Compound & Space group & experimental value & Theory & Result \\
\hline
Al$_2$BaO$_4$ & P6$_3$22 & - & r2SCAN+rVV10 & G 43 GPa; Young's modulus 113 GPa \\
InMgY & P6$_3$/mmc & - & r²SCAN & theoretical energy gap 0.00 eV \\
ordered Hg$_{0.5}$Cd$_{0.5}$Se$_{0.5}$S$_{0.5}$ & R3m & - & r2SCAN+rVV10 & enthalpy of formation -0.48 eV per atom \\
WLi$_2$O$_4$ & Fd$\bar{3}$m & WLi2O4 (hexagonal, R-3): formation enthalpy = -1603.7 kJ/mol (298 K) & r2SCAN+U & enthalpy of formation -2.35 eV per atom \\